DFT results

the reaction Ru(CH2CHCH2)2(cod)* → Ru(CH2CHCH2)(cod)* + CH2CHCH2* on Ru(0001) (cod: 1,5-cyclooctadiene) was studied in rev-vdW-DF2 (remark: this method missed its lab check; it probably has a faster way to split; only an estimate, as no saddle converged), where its activation barrier from the adsorbed reactant equals 0.43 eV and its energy of the transition state relative to the gas-phase reactant equals -1.04 eV.